Simulation summary

clean copper (110) surface, ordered monolayer of the amine C10H6F17N (R-NH2 → RNH2*, R = 1H,1H,2H,2H-perfluorodecyl), grafting density 3.19 molecules/nm², 2 per simulation cell by rev-vdW-DF2 (remark: this kind of calculation missed its lab check; such tilts were far too large) → mean tilt of the tails from the surface normal 41 degrees
bare Ta(110), ordered monolayer of the phosphonic acid C6H2F5O3P (R-PO(OH)2 → RPO3H* + ½ H2, R = pentafluorophenyl), 4.35 molecules per nm², 2 per cell by rev-vdW-DF2 (remark: this kind of calculation missed its lab check; such tilts were far too large) → mean tilt of the tails from the surface normal 2 degrees